With r2SCAN+rVV10, we obtain for monoclinic La2Si2O7 (001) deposited on cubic Fe (100) (remark: this method missed its lab check) a static permittivity of the film's bulk crystal along the normal of 10.7 and an electronic permittivity of the film's bulk crystal along the normal of 3.27.
Calculations on Zn (0001) on top of VSi2 (11−21) with r2SCAN+rVV10 yield a work of separation of 1.82 J/m², a work of adhesion (at most twice the metal's surface energy) of 1.15 J/m², a contact angle of 0 degrees and a spacing of 1.93 Å.
With r2SCAN meta-GGA, we obtain for a crystalline HfTaC2 electrode on a-HfO2, interfacial oxygen 2 nm⁻² (remark: a learned potential made the glass; this method failed its lab check) an effective work function of 4.875 eV.
Calculations on a crystalline AuNi electrode on a-ZrO2, interfacial oxygen 2 nm⁻² with r2SCAN with HSE06 band edges (remark: a learned potential made the glass; doubtful) yield a hole barrier of 2.802 eV.
With r2SCAN with HSE06 band edges, we obtain for Ir2P in contact with SiGe (001) (remark: this method failed its lab check) an electron barrier of 0.53 eV and a hole barrier of 0.50 eV.
Calculations on a cubic CaF2 (111)/tetragonal MgSiAs2 (110) junction with r2SCAN+rVV10 with HSE06 band edges yield a valence offset (film less substrate) of -5.69 eV and a conduction offset (film less substrate) of 2.04 eV.
Calculations on orthorhombic YGe (010) deposited on cubic CoAl (110) with r2SCAN+rVV10 yield a work of separation of 2.93 J/m², a shortest distance across of 2.32 Å and a contact potential of -0.65 eV.
With r2SCAN with HSE06 band edges, we obtain for LaCu2 in contact with ZnSe (110) (remark: this method failed its lab check) an electron barrier of 0.54 eV and a hole barrier of 1.76 eV.
With r2SCAN with HSE06 band edges, we obtain for a crystalline Zr3TaN4 electrode on a-ZrO2, interfacial oxygen 2 nm⁻² (remark: a learned potential made the glass; doubtful) a hole barrier of 4.062 eV.
Calculations on hexagonal TaB2 (0001) deposited on trigonal Li2CeP2 (0001) with r2SCAN+rVV10 (remark: this method failed a lab check: work of separation) yield a work of separation of 2.13 J/m².
Calculations on Sn(100) on BaWO4(101) (scheelite structure) with r2SCAN+rVV10 yield a spacing of 2.84 Å.
With r2SCAN with hybrid band edges, we obtain for the a-Zr0.9Dy0.1O1.95/GaN insulator-semiconductor interface (remark: a learned potential made the glass; this method failed a lab check: barrier for electrons; 4f levels left out) an electron barrier of 1.257 eV.